Calculations on Al2Ga2SiO8 in C2/m with LDA (remark: doubtful: it includes the strain energy of another functional's geometry) yield a mixing energy relative to Al4SiO8 and Ga4SiO8 in the C2/m structure of -17.11 meV atom⁻¹.

With LDA, we obtain for AlGa3SiO8 in Cm (remark: doubtful: it includes the strain energy of another functional's geometry) a mixing energy relative to Al4SiO8 and Ga4SiO8 in the C2/m structure of -6.108 meV atom⁻¹.